Computed values

amorphous InGaZnO4 (cooled at 3 K/ps), O atom (bonded to 1 In, 1 Ga and 1 Zn; 2.37 Å from the defect) at interstitial H (charge +1; as a hydroxyl; nearest metals Zn at 2.5 Å, Zn at 2.6 Å, In at 2.7 Å, Zn at 2.9 Å and Zn at 3.0 Å) | LAK on r²SCAN geometries (remark: such values missed their lab check; a learned potential made the glass) | ¹⁷O QCC (C_Q) 3.71 MHz